Formula & System & Functional & Remark & Peak cross-section of the O K-edge absorption (1st of 3 peaks) [Mb] & Peak cross-section of the O K-edge absorption (2nd of 3 peaks) [Mb] & Peak cross-section of the O K-edge absorption (3rd of 3 peaks) [Mb] \\
\hline
low-density non-crystalline InGaZnO4 (mass density 4.75 g/cm³) & O atom (neighbours Zn at 1.87 Å (which has 3 O), Zn at 1.95 Å (4 O), Ga at 2.04 Å (3 O); 2.96 Å from the defect) at an O vacancy (charge 0; the missing O was bonded to 1 In and 2 Ga; nearest metals Ga at 1.5 Å, In at 1.9 Å, Ga at 2.7 Å, Zn at 3.2 Å and Zn at 3.3 Å), 1 eV broadening, energies calibrated against the measured ZnO peak & r²SCAN with a full core hole & not checked against measurements; a learned potential made the glass & 0.95 & 0.92 & 0.77 \\